Simulation summary

one Cs adatom on free-standing monolayer h-BN with a Stone-Wales defect, at its adsorption site for approach from above by r2SCAN+rVV10 (remark: the atom heals the defect) -> Bader charge of Cs 0.19 e, Hirshfeld magnetic moment of Cs 0.73 μ_B, total spin moment M$_{tot}$ 1 μ_B, distance of closest approach between Cs and N atoms 3.69 angstrom, distance of closest approach between Cs and B atoms 3.71 angstrom